Simulation summary

bare W(110) slab, H2 adsorbed on a full inhibitor layer of pyrrole (bound by pyrrole → C4H4N* + ½ H2; 4.7 per nm²), 1.48 nm² periodic slab, gas held at 10 Pa
functional: transition-state theory on rev-vdW-DF2//r²SCAN+rVV10
remark: r2SCAN+rVV10 missed its lab check on layers' densities and losses
log10 of the equilibrium fractional coverage by the intact molecule at 250 °C, ignoring reactions: -9.7

pristine (100) surface of TiN, Mo(CO)6 adsorbed, 1.16 nm² periodic slab, gas held at 10 Pa
functional: transition-state theory on rev-vdW-DF2//r²SCAN+rVV10
remark: not checked against measurements
log10 of the equilibrium fractional coverage by the intact molecule at 250 °C, ignoring reactions: -5.2